DD-PBE0 on HSE06 geometries gives W on Si's site in 3C-SiC (space group F-43m) (3C polytype, charge 0, spin 1, about Td symmetry, nucleus: Si with 4 C at 1.88 to 1.89 Å, 5.35 Å from the atom with the most spin, mean of 12 alike) (remark: the isotropic part lacks core polarization) an isotropic hyperfine interaction with the ²⁹Si nucleus of -1.28 MHz and a ²⁹Si dipolar hyperfine coupling T (A∥ = a_iso + 2T) of -0.09 MHz.

one-shot HSE06 on r2SCAN+rVV10 orbitals and geometries gives a free-standing (101) film of 6 cation layers cut from tetragonal (P42/nmc) ZrO2 (indexed on a 3.6 × 3.6 × 5.2 Å cell, bare, doped with 1 Ca for Zr and 1 O vacancy per 45 Å² cell, dopants in the second cation layer) (remark: not checked against measurements; the k-mesh can miss a band edge) an ionisation energy at the face closer to the dopants of 7.02 eV, an ionisation energy of the far face of 7.89 eV, an electron affinity of the surface near the dopants of 1.54 eV, an electron affinity (EA) at the face farther from the dopants of 2.40 eV and a calculated energy band gap (counting any surface states) of 5.48 eV.

harmonic transition-state theory on rev-vdW-DF2 gives dissociation of adsorbed HF into F* and H* on Rh(111) at a F precoverage of 11.9 nm⁻² (1.01 nm² cell) (remark: this method missed its lab check on clean surfaces' barriers; an adsorbed state may be short-lived; the barrier may be too high, as the path starts above the reactants' lowest state; a lower path, on which other bonds change too, may exist; only an estimate, as no saddle converged) a log₁₀ of the forward rate constant kf (s⁻¹) at 200 °C of -13.0, a log₁₀ of the forward rate constant kf (s⁻¹) at 300 °C of -8.4 and a log₁₀ of the forward rate constant kf (s⁻¹) at 400 °C of -5.1.

HSE06 hybrid DFT gives a Ta_Ga center in ordered Ga0.875Al0.125As (space group F-43m) (an ordered alloy, on the 4a site with 4 As neighbours at a mean 2.46 Å) a lowest stable charge state q of 0.00 e.

RPBE//r2SCAN+rVV10 predicts that the etch step *Ir + *OH + HF(g) → *Ir-F + H2O(g) (HF turning OH into H2O; once the site has reacted with 1 HF) on clean IrO2(110) slab (1.20 nm² cell) (remark: not checked against measurements; other bonds change too) has a ΔE from separated reactants to adsorbed products, prior to desorption of -0.52 eV.

HSE06 hybrid DFT gives a Nb_Ga center in β-gallium sesquioxide (space group C2/m) (on the Ga site with 6 O neighbours at a mean 2.00 Å, net spin 0 μB at charge +2 and 1 μB at charge +1) (remark: the host also self-traps holes; such energies were too low in their lab check) a vertical emission energy for radiative hole capture at charge state +1 of 2.00 eV and a vertical photoionization energy for hole emission from charge state +2 of 4.15 eV.

r2SCAN+rVV10 predicts that one Sr atom on free-standing monolayer 1T-PtSe2 with one Pt vacancy (at the transition state for passing through) has a z − z_mid, with z_mid the mid-plane of the sheet of -2.24 Å, a Bader charge on the Sr atom of 1.50 e, a Hirshfeld atomic spin moment, Sr of 0.00 μ_B, a net spin magnetization of 0.0 μ_B, a closest Sr–Pt distance of 2.99 Å and a closest Sr–Se distance of 3.04 Å.

DD-PBE0 on HSE06 geometries gives the H_i-Al_Y complex in bixbyite yttrium sesquioxide (charge +2, spin 1/2, on the Y site with 6 O at a mean 2.28 Å, about C1 symmetry, nucleus: H with 1 O at 0.98 Å and 2 Y at 2.74 Å, part of the defect, 3.6 Å from the atom with the most spin) a ¹H isotropic hyperfine coupling constant of -0.33 MHz, a ¹H anisotropic hyperfine constant b (A∥ = a + 2b) of 1.56 MHz and a Voronoi spin population of the atom of 0.000 electrons.

PBEsol on HSE06 geometries gives the Va_O-W_Hf complex in m-hafnium(IV) oxide (charge +1, spin 1/2, on the O site with 4 Hf at a mean 2.20 Å, about C1 symmetry) a net unpaired spin on all hafnium atoms combined of 0.04 electrons, a net unpaired spin on all oxygen atoms combined of 0.24 electrons and a net unpaired spin on all tungsten atoms combined of 0.72 electrons.

r2SCAN meta-GGA predicts that an excess Ni atom in borophosphosilicate glass with B/Si = 3/14 and P/Si = 2/14 (charge +1, mean over cells' lowest sites) (remark: the glass is a bond-switching model) has a Bader charge on the Ni atom of 0.79 e and a net spin magnetization of 1 μ_B.

HSE06 hybrid DFT predicts that a Si dangling bond back-bonded to three N atoms near the Si3N4/GaN(1-100) interface (4.5 Å into the amorphous Si3N4 from interface 1) (remark: one site in one model; one charge is only metastable; this method missed its lab check; includes rebonding) has a Franck–Condon (vertical) charge transition level, 0 → +1, above the GaN valence band edge of 0.81 eV, a Franck-Condon shift in the final state of the 0 → +1 charge transition of 2.43 eV and a ΔQ (+1/0) of 6.8 amu^½ Å.

rev-vdW-DF2 predicts that SiH2I2 adsorbed on Si-terminated MnP-structured RhSi(011) (b < a < c) precovered with 12.6 Si nm⁻² (1.58 nm² cell) (remark: this method missed its lab check on clean surfaces; the search may have missed a lower arrangement of the layer) has an energy of adsorption (negative = exothermic) of -0.64 eV.

r2SCAN meta-GGA predicts that an O atom (bonded to 3 In and 1 Ga; 3.04 Å from the defect) at interstitial H (charge -1; as H on metal; nearest metals In at 1.8 Å, In at 2.0 Å, In at 3.0 Å, In at 3.4 Å and Ga at 3.5 Å) in amorphous In-Ga oxide (In:Ga = 2:1) (remark: not checked against measurements; a learned potential made the glass; usually not the lowest form at this charge; includes a lasting rearrangement of the glass; without the cell's charged background, about 0.2 eV higher per unit of positive charge; with the core hole its sign may differ) has a ΔEB(O 1s, initial state) with respect to the pristine-film O average of 0.17 eV and an O 1s binding energy shift in the initial-state approximation, relative to the same atom without the defect of -0.13 eV.

r2SCAN on r2SCAN+rVV10 geometries predicts that an N atom (in C6H19AlN3; bonded to H, 2 C and Al) of reacted Al(NMe2)3 (turned into C6H19AlN3 (with H from the slab, on O)) on Si(100)-(2×1), with one OH and one H on each dimer, and every OH on the same side of the row (coverage 0.85 per nm²) (remark: the surface is metastable, as it has a lower form; other products may be lower) has a net Bader charge of the nitrogen atom in the ground state of -1.30 e, a Bader charge on N in the core-hole state, including the charge of the hole of -1.26 e and a Bader electrons gained by the adsorbate upon core-hole creation (overestimates the charge transfer) of 0.10.

PBEsol ΔSCF on r2SCAN+rVV10 geometries gives a C atom (in C4H12NO3Si; bonded to 3 H and N; one of 2 alike) of the adsorbed product of the step O-SiMe2(NMe2)* + O3 → O-SiMe(NMe2)(OOOMe)* (earlier: SiMe2(NMe2)2 binds at O-H and loses NMe2 as HNMe2) on α-cristobalite SiO2(101) with 4.9 single silanols per nm² (coverage 0.61 per nm²) (remark: its lab check passed, but had no case like this; the product may have lower forms) an EB(C 1s) (adsorbate-free surface E_vac = 0, calibrated to one experimental line) of 291.02 eV.

DD-PBE0 on HSE06 geometries gives the H_i-Mg_Al complex in 2H-aluminium nitride (charge +1, spin 1/2, about Cs symmetry, nucleus: Mg with 4 N at 1.98 to 2.23 Å, part of the defect, 2.23 Å from the atom with the most spin) (remark: the sign means little, as η is near 1) a ²⁵Mg nuclear quadrupole coupling constant of -17.1 MHz.